DFT (PBEsol) gives Hf2CP (R-3m) an electronic DOS in a window of about ±0.2 eV centered on the Fermi energy of 0.296 states/eV per atom and an average electron speed at the Fermi level of 7.064 10⁵ m/s.

PBE+D3(BJ) gives 1T-NiTe2 (P-3m1) (+2% biaxial strain in the (0001) plane) an electronic DOS in a window of about ±0.2 eV centered on the Fermi energy of 0.525 states/eV per atom, an average electron speed at the Fermi level of 6.013 10⁵ m/s, an elastic strain energy of 7.299 meV per atom and a direction-averaged in-plane stress σip (positive for tension) of 2.618 GPa.